formula  case  method  remark  result
wurtzite-type ZnO  stress-free, lowest unconstrained path found for polarization reversal in 48 formula units  r²SCAN+rVV10  -  volume per cation site (at the transition state) 23.88 Å³; c/a ratio (at the transition state) 1.599; calculated band gap (at the transition state) 1.23 eV
tetragonal (P42/nmc) HfO2 with Si on 6.25% of the cation sites  clamped to the polar phase's (111) plane at +1% biaxial strain, in its own lowest orientation, one quasi-random Hf30Si2O64 cell  r²SCAN+rVV10  the tetragonal cell is distorted, and is tetragonal only on average  volume per cation site 33.02 Å³; mean in-plane stress (positive if tensile) -0.9 GPa
(Ca, Zr)-codoped w-GaN with Ca on 16.7% and Zr on 16.7% of cation sites  unstressed, one Ga₃₂Ca₈Zr₈N₄₈ SQS, uniform polarity inversion across the flat-layer hexagonal state  r²SCAN+rVV10  -  volume per cation site (at the transition state) 24.88 Å³; c/a ratio (at the transition state) 1.341; calculated band gap (at the transition state) 1.54 eV
Ce-substituted Hf₀.₅Zr₀.₅O₂ with the tetragonal P42/nmc structure and an Ce cation fraction of 6.25%  epitaxial constraint: polar phase (111), biaxial strain +1%, orientation of lowest energy for this phase, 1 SQS, Hf₁₅Zr₁₅Ce₂O₆₄  r²SCAN+rVV10  -  volume per cation site 34.03 Å³; mean in-plane stress (positive if tensile) 2.3 GPa
orthorhombic Pca2_1 Hf₀.₅Zr₀.₅O₂ with Ga and Sc on 6.25% and 6.25% of the cation sites and compensating V_O on 3.12% of the O sites  unstressed, disorder represented by a single Hf₁₄Zr₁₄Ga₂Sc₂O₆₂ quasirandom cell  r²SCAN+rVV10  a more distorted form of the stress-free polar phase is lower  volume per cation site 33.41 Å³; mean polar displacement of the anions from their fluorite sites 0.245 Å
Al₀.₇₅Sc₀.₂₅N with 18.8% cation-site Zr doping compensated by 6.25% cation-site vacancies in the layered-hexagonal (h-BN-type) phase, layers held planar  unstressed, disorder represented by a single Al₂₄Sc₁₂Zr₉N₄₈ quasirandom cell  r²SCAN+rVV10  -  volume per cation site 23.34 Å³; c/a ratio 1.263
polar o-Hf₀.₅Zr₀.₅O₂ co-doped on the cation sublattice with Sc (12.5%) and Ta (12.5%)  zero pressure, single Hf₁₂Zr₁₂Sc₄Ta₄O₆₄ SQS realization, lowest switching path found with all atoms free to move independently, 32 f.u.  r²SCAN+rVV10  the saddle is unconfirmed  volume per cation site (at the transition state) 32.91 Å³; calculated band gap (at the transition state) 4.05 eV
polar orthorhombic (Pca21) ZrO₂ with Ti on 6.25% of the cation sites  (111) film biaxially strained by -2%, one Zr₃₀Ti₂O₆₄ SQS, P reversal in 32 f.u., lowest path found, path unconstrained  r²SCAN+rVV10  -  volume per cation site (at the transition state) 33.41 Å³; calculated band gap (at the transition state) 3.62 eV
P42/nmc tetragonal ZrO₂ containing 3.12% gadolinium and 3.12% tantalum on the metal sites  unstressed, disorder represented by a single Zr₃₀GdTaO₆₄ quasirandom cell  r²SCAN+rVV10  -  volume per cation site 33.74 Å³
magnesium-doped tetragonal HfO₂ (space group P42/nmc) with Mg on 3.12% of its cation sites and compensating vacancies on 1.56% of its O sites  epitaxial constraint: polar phase (111), biaxial strain +3%, orientation of lowest energy for this phase, 1 SQS, Hf₃₁MgO₆₃  r²SCAN+rVV10  the tetragonal cell is distorted, and is tetragonal only on average  volume per cation site 33.85 Å³; mean in-plane stress (positive if tensile) 2.3 GPa
orthorhombic antipolar Hf₀.₅Zr₀.₅O₂ (space group No. 61, Pbca) containing carbon on 3.12% of its cation sites  unstressed, disorder represented by a single Zr₁₆Hf₁₅CO₆₄ quasirandom cell  r²SCAN+rVV10  -  volume per cation site 33.34 Å³
(Ca, Ti)-codoped w-GaN with Ca on 16.7% and Ti on 16.7% of cation sites  unstressed, disorder represented by a single Ga₃₂Ca₈Ti₈N₄₈ quasirandom cell  r²SCAN+rVV10  -  volume per cation site 24.72 Å³; c/a ratio 1.589; mean internal parameter u 0.3836
tetragonal (P42/nmc) HfO2 with In on 6.25% of the cation sites and compensating vacancies on 1.56% of the O sites  clamped to the polar phase's (001) plane at 0% biaxial strain, in its own lowest orientation, one quasi-random Hf30In2O63 cell  r²SCAN+rVV10  the tetragonal cell is distorted, and is tetragonal only on average  volume per cation site 33.39 Å³; mean in-plane stress (positive if tensile) 0.6 GPa
wurtzite GaN with Be on 2.08% of the cation sites and O on 2.08% of the anion sites  stress-free, one quasi-random Ga47BeN47O cell  r²SCAN+rVV10  -  volume per cation site 22.48 Å³; c/a ratio 1.627; mean internal parameter u 0.3764
polar orthorhombic (Pca21) Hf0.5Zr0.5O2 with Ge on 6.25% of the cation sites  (111) film at +1% biaxial strain, one quasi-random Hf15Zr15Ge2O64 cell  r²SCAN+rVV10  -  volume per cation site 33.76 Å³; mean polar displacement of the anions from their fluorite sites 0.229 Å; mean in-plane stress (positive if tensile) 2.6 GPa
Pca2₁ ZrO₂ with 6.25% Lu on cation sites, compensated by vacancies on 1.56% of O sites  σ = 0, one Zr₃₀Lu₂O₆₃ SQS supercell, coherent polarization reversal with polar/spacer layer exchange  r²SCAN+rVV10  -  volume per cation site (at the transition state) 34.15 Å³; calculated band gap (at the transition state) 4.07 eV
Pca2₁ ZrO₂ with 9.38% Pb on cation sites, compensated by vacancies on 4.69% of O sites  zero pressure, single Zr₂₉Pb₃O₆₁ SQS realization, lowest switching path found with all atoms free to move independently, 32 f.u.  r²SCAN+rVV10  -  volume per cation site (at the transition state) 34.23 Å³; calculated band gap (at the transition state) 3.18 eV
Pca2₁ Hf₀.₅Zr₀.₅O₂ with 6.25% Al on cation sites, compensated by vacancies on 1.56% of O sites  epitaxial constraint: polar phase (001), biaxial strain -2%, orientation of lowest energy for this phase, 1 SQS, Hf₁₅Zr₁₅Al₂O₆₃  r²SCAN+rVV10  -  volume per cation site 33.20 Å³; mean in-plane stress (positive if tensile) -0.4 GPa
Sr:HfO₂ in the antipolar Pbca phase, 6.25 cation% Sr, with compensating V_O on 3.12% of O sites  unstressed, disorder represented by a single Hf₃₀Sr₂O₆₂ quasirandom cell  r²SCAN+rVV10  -  volume per cation site 33.53 Å³
Pca2₁ ZrO₂ with 3.12% Ba on cation sites, compensated by vacancies on 1.56% of O sites  epitaxial constraint: polar phase (111), biaxial strain -2%, orientation of lowest energy for this phase, 1 SQS, Zr₃₁BaO₆₃  r²SCAN+rVV10  -  volume per cation site 33.38 Å³; mean in-plane stress (positive if tensile) -8.0 GPa
Pca2₁ Hf₀.₅Zr₀.₅O₂ with 3.12% Mg on cation sites, compensated by vacancies on 1.56% of O sites  (001) film biaxially strained by 0%, one Zr₁₆Hf₁₅MgO₆₃ SQS, P reversal in 32 f.u., lowest path found, path unconstrained  r²SCAN+rVV10  -  volume per cation site (at the transition state) 33.52 Å³; calculated band gap (at the transition state) 4.45 eV
polar orthorhombic (Pca21) Hf0.5Zr0.5O2 with Ti on 25% of the cation sites  stress-free, one quasi-random Hf12Zr12Ti8O64 cell, lowest unconstrained path found for polarization reversal in 32 formula units  r²SCAN+rVV10  the saddle is unconfirmed  volume per cation site (at the transition state) 34.03 Å³; calculated band gap (at the transition state) 3.52 eV
polar orthorhombic (Pca21) HfO2  (111) film at +3% biaxial strain, uniform polarization reversal with the polar and spacer layers swapping roles  r²SCAN+rVV10  -  volume per cation site (at the transition state) 35.44 Å³; calculated band gap (at the transition state) 5.55 eV
Pca2₁ Hf₀.₂₅Zr₀.₇₅O₂ with 6.25% Sc on cation sites, compensated by vacancies on 1.56% of O sites  unstressed, disorder represented by a single Zr₂₃Hf₇Sc₂O₆₃ quasirandom cell  r²SCAN+rVV10  -  volume per cation site 33.71 Å³; mean polar displacement of the anions from their fluorite sites 0.273 Å